First-principles data

GaN, Na dopant on a Ga site
functional: r²SCAN
Q_Bader(Na), q = -2: 0.81 e

YAl3N4 (Cm), Na on Al's site, an ordered alloy, on the 2a site with 4 N neighbours at a mean 1.95 Å
functional: r²SCAN
remark: this charge state isn't settled
Q_Bader(Na), q = +4: 0.84 e
Q_Bader(Na), q = +1: 0.81 e

anosovite-type Ta3N5, interstitial Na
functional: r²SCAN
Q_Bader(Na), q = +1: 0.84 e

normal spinel MgAl2O4, Na dopant on an Al site
functional: r²SCAN
Q_Bader(Na), q = -2: 0.84 e

Zn2SnO4 (P4122), interstitial Na
functional: r²SCAN
Q_Bader(Na), q = +1: 0.85 e